DFT results

[r2SCAN fit to orders] wurtzite MnO [P6₃mc], transition: Néel: Weiss temperature θ from a fit to spin-configuration energies = -1503 K; vs experiment: MnO (fcc, Fm-3m): Curie-Weiss temperature = -610 K